Computed values

According to DFT-LDA, Mo2V (No. 139) has a density of states N(E) averaged over approximately EF ± 0.4 eV of 0.580 states/eV per atom.

At the HSE06 hybrid DFT level, substitutional C on the N site (next to 1 Y and 5 Zr) in Zr2YN3 (No. 139) (1-in-15 replacement) shows a density of states N(E) averaged over approximately EF ± 0.4 eV of 0.200 states/eV per atom.

At the HSE06 hybrid DFT level, Sc7Mg7P2Se12 (No. 1) (two widely spaced dopants) shows a density of states N(E) averaged over approximately EF ± 0.4 eV of 0.405 states/eV per atom.

According to r2SCAN meta-GGA, substitutional Sb on the Pd site (site 2 of 2) in AlPd2 (No. 62) (1-in-16 replacement) has a density of states N(E) averaged over approximately EF ± 0.4 eV of 0.256 states/eV per atom.

At the HSE06 hybrid DFT level, a neutral missing Rh atom (site 2 of 4) in Rh5Ir3 (No. 25) (32-atom host supercell) shows a density of states N(E) averaged over approximately EF ± 0.4 eV of 0.850 states/eV per atom.

At the rMS-RPBEl level, PtIrZr2Si2 (No. 31) shows a density of states N(E) averaged over approximately EF ± 0.4 eV of 0.474 states/eV per atom.

According to optPBE-vdW, TiTaZrHfO8 (No. 3) has a density of states N(E) averaged over approximately EF ± 0.4 eV of 0.309 states/eV per atom, a spin polarisation near the Fermi level of 67.24 % and a largest atomic spin magnetic moment of 0.760 μ_B.

At the r2SCAN meta-GGA level, substitutional Cu on the Ti site in L12 Al3Ti (1-in-8 replacement) shows a density of states N(E) averaged over approximately EF ± 0.4 eV of 0.454 states/eV per atom.

According to r2SCAN meta-GGA, Cu3NiPd4 (No. 123) has a density of states N(E) averaged over approximately EF ± 0.4 eV of 0.677 states/eV per atom, a spin polarisation near the Fermi level of -43.21 % and a largest atomic spin magnetic moment of 1.126 μ_B.

According to r2SCAN meta-GGA, substitutional Pt on the Cu site in Cu2Zr2Si2AsP (No. 99) (1-in-8 replacement) has a density of states N(E) averaged over approximately EF ± 0.4 eV of 0.165 states/eV per atom.

At the DFT (PBEsol) level, Ni3FeB2 (No. 5) shows a density of states N(E) averaged over approximately EF ± 0.4 eV of 0.708 states/eV per atom, a spin polarisation near the Fermi level of -24.53 %, a Voigt–Reuss–Hill shear modulus of 114.2 GPa, a VRH Young's modulus of 300.3 GPa, a largest atomic spin magnetic moment of 1.841 μ_B and a Poisson's ratio from the Hill-averaged bulk and shear moduli of 0.315.

At the DFT (PBEsol) level, Sc substituting for Au in Au (Im-3m) (1 in 32) shows a density of states N(E) averaged over approximately EF ± 0.4 eV of 0.278 states/eV per atom.

According to r2SCAN meta-GGA, Al8Ni3CoRu4 (No. 139) has a density of states N(E) averaged over approximately EF ± 0.4 eV of 0.227 states/eV per atom and a ΔH_mix relative to RuCoAl2 (P4/mmm) and RuNiAl2 (P4/mmm) of -9.268 meV atom⁻¹.

According to r2SCAN+D3(BJ), D022 Al3Ta has a density of states N(E) averaged over approximately EF ± 0.4 eV of 0.154 states/eV per atom.

At the r2SCAN meta-GGA level, AuNi4Sc (No. 216) shows a density of states N(E) averaged over approximately EF ± 0.4 eV of 0.985 states/eV per atom, a Voigt–Reuss–Hill shear modulus of 87.83 GPa, a VRH Young's modulus of 227.1 GPa, an elastic stiffness constant C11 of 288.3 GPa, an elastic stiffness constant C12 of 129.7 GPa and an elastic stiffness constant C44 of 94.05 GPa.

According to SOGGA, a neutral Ti vacancy in TiMoMn4 (F-43m) (24-atom cell) has a density of states N(E) averaged over approximately EF ± 0.4 eV of 1.364 states/eV per atom.